a-InGaZnO4 (cooling rate 3 K/ps), O atom (neighbours Ga at 1.81 Å (which has 4 O), Ga at 1.84 Å (4 O), Zn at 1.92 Å (4 O)), undefected host, quenched structure no. 4, broadening width 1 eV, energies corrected to reproduce the experimental peak in ZnO | r2SCAN with a full core hole (remark: such values missed their lab check; a learned potential made the glass) | E_onset (O K-edge, σ = 0.25 Mb) 532.87 eV | E_centroid (O K-edge XAS, 528–548 eV) 538.93 eV | oxygen K-edge absorption peak energy (1st of 3 peaks) 536.2 eV | O K-edge NEXAFS peak energy (2nd peak out of 3) 539.0 eV | energy of the 3rd of 3 peaks in the O K-edge XAS spectrum 543.0 eV